Within GGA-PBEsol, the L12 Al3Sc Σ5 (210)[001] symmetric tilt boundary with Mn replacing Al (solute coverage of 0.89 nm⁻²) (remark: not checked against measurements) is found to have a segregation energy from the same sort of site in bulk Al3Sc (negative if bound) (most stable site) of -0.69 eV.